Computed values

* Be<sub>2</sub>GeO<sub>4</sub> (space group I-42m, tetragonal), (110) facet: r2SCAN ionisation energy 8.15 eV